At the r2SCAN meta-GGA level, FeGa2Se4 (P-42m) shows a CBM effective mass of 0.47 m0.
According to r2SCAN+rVV10, caesium bismuth bromide perovskite has a CBM effective mass of 0.42 m0.
At the r2SCAN meta-GGA level, CaBeF4 (I41/a) shows a CBM effective mass of 0.58 m0.
According to r2SCAN+U, KCd2MoF8 (P2/m) has a CBM effective mass of 0.60 m0.
According to r2SCAN meta-GGA, β-trimagnesium diarsenide (P-3m1) has a CBM effective mass of 0.31 m0.
At the r2SCAN meta-GGA level, TiSn(BO3)2 (R-3) shows a CBM effective mass of 4.70 m0.
According to r2SCAN+rVV10, ordered Rb0.8Na0.2I (R-3m) has a CBM effective mass of 0.34 m0.
At the r2SCAN meta-GGA level, LiCaMoO4Cl (P2_1/m) shows a CBM effective mass of 4.00 m0.